First-principles data

Crystal	Space group	Method	Aggregate shear-wave velocity V<sub>S</sub> [km s⁻¹]	Debye temperature from elastic constants [K]
ordered Al<sub>0.5</sub>In<sub>0.5</sub>N	#65	PBEsol	3.509	492.7
ScAgSnS<sub>3</sub>	#63	PBEsol	2.190	261.5